When NbPd$_{9}$Cu$_{2}$ (space group P4/mmm, #123) is calculated with r²SCAN, the interband ε2 (3 eV) is 17 and the interband ε2 (5 eV) is 6.2.